- polar orthorhombic (Pca21) Hf0.5Zr0.5O2 with Al on 6.25% of the cation sites and W on 3.12% of the cation sites, stress-free, one quasi-random Zr15Hf14Al2WO64 cell, uniform polarization reversal with oxygen crossing the cation planes, through Pbcm: PBEsol (remark: the same calculation in r2SCAN+rVV10 missed its lab check; real films switch at far lower fields) intrinsic coercive field from max. dE/dP along the path, forward switching 15.2 MV/cm, E_c (intrinsic, max. path slope, backward) 15.6 MV/cm
- vitreous La2Si2O7, reaction Si-O + HF → Si-F + H-O of one molecule with one Si-O bond, at the bond with the lowest transition state found: rev-vdW-DF2 on r²SCAN+rVV10 geometries (remark: barely checked against measurements; a learned potential made the glass; probably about 0.2 eV too low, to judge by coupled cluster on molecules; the search is unsure in glasses with a metal; the molecule may have easier ways to react; the attacked bond doesn't fully break; includes the molecule's move from another atom, where it may react more easily) activation energy E_a from the lowest-energy pre-reaction state at the bond 0.01 eV